Compound, Symmetry, System, Method, Remark, Work function [eV]
Ti2NbIn (110), "Fm-3m, cubic", slab thickness = 9.2 Å, r2SCAN, -, 4.33
ZrTiSe2Te2, -, "P_{Te} (site 4 of 4) in a sheet, 1 out of 12", HISS, -, 5.62
La6AgIn5, -, "(010) film, about 8 Å thick ({110} on the underlying cubic axes), with Sn for the outermost In", HSE06, -, 3.46
RhPd8 (110), "I4/mmm, tetragonal", slab thickness = 17.4 Å, vdW-DF2, -, 5.50
PtSnNb2S8, "Pm, monoclinic", "2D slab, 2L", rVV10, -, 5.94
MgYNi2Ga2 (10-10), "P-3m1, trigonal", slab thickness = 14.4 Å, r2SCAN, -, 4.43
MgSc2Hf (10-10), "R-3m, rhombohedral", slab thickness = 4.6 Å, HSE06, -, 3.53
Rb2AgNiF6 (110), "Fm-3m, cubic", slab thickness = 11.9 Å, optB88-vdW, -, 5.63
PtPd8 (001), "I4/mmm, tetragonal", slab thickness = 7.8 Å, optB88-vdW, -, 5.23
TaFeTe2, "P3m1, trigonal", "2D slab, 3L", r2SCAN+D3(BJ), doubtful, 4.36
IrPt, -, "(001) film, about 8 Å thick, with Co for the outermost Ir", r2SCAN, -, 5.03
HfTi2Ga2, P4/mbm, "(100) surface, 14.4 Å film", HSE06, -, 4.07